crystal & space group & theory & result \\
\hline
AlGaAu$_{2}$Ba & #129 & DFT (r2SCAN) & mean Bader charge (Ba) 1.30 e; mean Bader charge (Au) -1.54 e; mean Bader charge (Ga) 0.25 e; mean Bader charge (Al) 1.53 e \\
In$_{3}$Lu$_{5}$ & #193 & DFT (r2SCAN) & formation energy -0.45 eV per atom \\
CsNaVSe3 & Cmcm & r2SCAN+rVV10 & net magnetic moment 0.17 μB per atom \\
CoCu3In6 & P3m1 & DFT (r2SCAN) & bulk modulus 89 GPa \\
Tl3Mn2USe6 & C2/m & r2SCAN+rVV10 & hole mass (at 6° from a) 0.54 m_e; hole mass (along b) 0.79 m_e; hole mass (at 6° from the normal to the ab plane) 2.1 m_e \\
MnPd7Sb2 & I4/mmm & DFT (r2SCAN) & quadrupole coupling size (Sb) 104 MHz; highest NQR line (Sb) 31.3 MHz \\
YSbO$_{4}$ & #14 & DFT (r2SCAN) & mean Bader basin volume (Y) 12.3 Å³; mean Bader basin volume (Sb) 9.0 Å³; mean Bader basin volume (O) 13.4 Å³ \\
Ga$_{3}$Ni$_{2}$Sc$_{3}$ & #189 & DFT (r2SCAN) & mean Bader charge (Sc) 1.51 e; mean Bader charge (Ni) -1.23 e; mean Bader charge (Ga) -0.68 e \\
GaPt$_{6}$Ba$_{2}$B & #166 & DFT (r2SCAN) & bulk modulus 120 GPa \\
La3Ag3Au2 & P-62m & DFT (r2SCAN) & electrons per atom (filled shells, La 5d) 2.3; band centre from the Fermi level (filled shells, La 5d) -2.33 eV; electrons per atom (filled shells, La 4f) 0.2; band centre from the Fermi level (filled shells, La 4f) -2.33 eV; electrons per atom (filled shells, Ag 4d) 9.8; band centre from the Fermi level (filled shells, Ag 4d) -5.03 eV \\
Pt$_{5}$Ge$_{2}$ & #123 & DFT (r2SCAN) & mean Bader basin volume (Pt) 17.5 Å³; mean Bader basin volume (Ge) 11.5 Å³ \\
hexagonal hafnium zinc tin nitride (Hf$_4$ZnSnN$_2$) & P$\bar{6}$m2 & DFT (r2SCAN) & unscreened plasma energy of free electrons 3.76 eV; least unscreened plasma energy over polarisations 1.86 eV; lowest plasmon 16.48 eV; plasmonic quality −ε1/ε2 at 633 nm 0.15; sunlight absorbed by an opaque piece 41 %; daylight through a 10 nm film 26 % \\
Tl$_{3}$Fr$_{2}$Br$_{5}$ & #12 & r2SCAN+rVV10 & formation energy -1.31 eV per atom \\
Sn$_{6}$ScLi$_{5}$ & #10 & DFT (r2SCAN) & states at the Fermi level per eV per atom of its element (Sc 3d) 0.63; states at the Fermi level per eV per atom of its element (Sn 5s) 0.072; states at the Fermi level per eV per atom of its element (Sn 5p) 0.34 \\
MnRbS$_{2}$ & #70 & r2SCAN+rVV10 & formation energy -1.14 eV per atom \\
Y2IrSe & R-3m & DFT (r2SCAN) & mean Bader charge (Y) 1.77 e; mean Bader charge (Ir) -2.09 e; mean Bader charge (Se) -1.44 e \\